Calculated properties

crystal	symmetry	case	method	remark	result
Sr₄BiI₅	C2/m	Bi vacancy	HSE06	further charges may be stable	transition level above valence band (+2/+1) 0.32 eV; transition level below conduction band (+2/+1) 1.67 eV; transition level above valence band (+1/0) 1.88 eV; transition level below conduction band (+1/0) 0.11 eV
ordered Mg₀.₅Zn₀.₅Se	I4̄2d	Zn antisite on the Se site	r2SCAN+rVV10 with HSE06 band edges	further charges may be stable	transition level above valence band (0/-1) 2.83 eV; transition level below conduction band (0/-1) 0.23 eV